Calculated properties

Task: estimate the rSCAN result for tetragonal Ti3InAl2 (P4/mmm).
Answer: N(E) within ~0.2 eV of E_F 0.760 states/eV per atom

Q: What does WC give for monoclinic Lu3HfPd4 (Cm)?
A: The N(E) within ~0.2 eV of E_F is 0.564 states/eV per atom.